Calculated properties

GGA-PBEsol run on orthorhombic dicobalt carbide, under +3.6% of biaxial strain in the (001) plane (remark: doubtful) finished: average DOS within approximately ±0.4 eV of the Fermi level = 1.049 states/eV per atom